DFT results

Ga3In2Sb5 [R3m]
functional: r2SCAN
remark: doubtful
density of electronic states g(E) within roughly 0.2 eV on either side of the Fermi level: 0.013 states/eV per atom

Al2InN4Sc [P3m1], at p = 3 GPa
functional: r2SCAN
remark: without LO-TO splitting
highest optical phonon frequency at Γ: 791 cm-1

BePb4SSe4 [I4mm], at p = 1.5 GPa
functional: rev-vdW-DF2
calculated smallest direct gap: 0.781 eV

B2 AuLu [Pm-3m], fixed YAu cell
functional: LDA
calculated bandgap energy: 0.00 eV
experiment: unstrained AuLu (CsCl type, Pm-3m): band gap 0 eV (a metal, no gap)